DFT results

r2SCAN run on HfTi5In4 [P4/mmm] finished: fractional change in magnetic moment per fractional change in volume = 2.27, bulk modulus (K) = 101 GPa
r2SCAN run on FeCoPd4 [P4/mmm] finished: stiffness coefficient c11 = 291 GPa, stiffness coefficient c12 = 94.8 GPa, stiffness coefficient c13 = 138 GPa, stiffness coefficient c33 = 237 GPa, stiffness coefficient c44 = 86.4 GPa, stiffness coefficient c66 = 32.3 GPa